DFT results

| Crystal | Case | Method | Remark | Result |
|---|---|---|---|---|
| BCl3 adsorbed on bare Nb(110) | coverage 0.81 per nm², intact | rev-vdW-DF2 | the same calculation in r2SCAN+rVV10 missed its lab check; at best metastable, as a reacted form is lower in r2SCAN+rVV10 | Ead (negative values indicate attraction to the surface) -2.26 eV |
| atomic Br adsorbed on Al-terminated γ-TiAl(110) precovered with 7.3 Br per nm² | 1.37 nm² cell | r²SCAN+rVV10//rev-vdW-DF2 | the same calculation in rev-vdW-DF2 missed its lab check on clean surfaces; the surface itself rearranges; an adsorbed state may be short-lived; the layer has a lower arrangement that the search missed; may include a further rebuilding of the surface; the slab's lower magnetic state isn't used | adsorption energy, with more negative values meaning stronger binding -3.34 eV |
| Ti(N(CH3)2)4 adsorbed on Si-terminated C54-TiSi2(111) precovered with 13.2 H per nm² | 1.82 nm² cell | RPBE//rev-vdW-DF2 | the same calculation in rev-vdW-DF2 missed its lab check on clean surfaces; the surface itself rearranges; the layer rearranges into a lower form than its reference; the layer has a lower arrangement that the search missed; the search may have missed a lower arrangement of the layer; may include a further rebuilding of the surface | adsorption energy, with more negative values meaning stronger binding 0.27 eV |
| HCOOH adsorbed on a (321) molybdenum surface already carrying 1.8 acetylacetonate groups per square nanometer | 1.67 nm² cell, acac: acetylacetonate | RPBE//rev-vdW-DF2 | the same calculation in rev-vdW-DF2 missed its lab check on clean surfaces; the layer has a lower arrangement that the search missed | adsorption energy, with more negative values meaning stronger binding -0.88 eV |